DFT results

compound  symmetry  system  theory  calculated bandgap energy [eV]
Bi4O4SeTe  C2/m  +1.5% uniaxial strain along [001]  PBE  0.00